## initially adsorbate-free Al(110) slab with Cl added at an areal density of 4.4 nm⁻², recoil ejection of Cl from the surface, outermost Cl atom with 1 Cl-Al bond to the surface, 4.973 eV recoil along the outward surface normal, 0.90 nm² cell, 0 K, single trajectory
r²SCAN molecular dynamics results
local moment μ_Cl (within atomic spheres, t = 10.17 fs): 0.00 μB
local moment μ_Cl (within atomic spheres, t = 22.26 fs): 0.00 μB
local moment μ_Cl (within atomic spheres, t = 36.47 fs): 0.00 μB
local moment μ_Cl (within atomic spheres, t = 50.37 fs): 0.00 μB
local moment μ_Cl (within atomic spheres, t = 70.02 fs): 0.00 μB
local moment μ_Cl (within atomic spheres, t = 92.87 fs): 0.30 μB

## rearranged form of bare monoclinic HfO2(001), then modified (added HCl: 0.9 per nm²), recoil ejection of Cl from the surface, outward normal impulse on the chlorine atom, bound to the surface via 2 hafnium neighbors and recessed 0.86 Å from the highest atom, recoil energy 6.909 eV, one trajectory in a 1.06 nm² cell at 0 K
r²SCAN molecular dynamics results
remark: the fragment may still share charge with the slab where its flight was stopped
local moment μ_Cl (within atomic spheres, t = 77.71 fs): 0.00 μB
local moment μ_Cl (within atomic spheres, t = 94.21 fs): 0.25 μB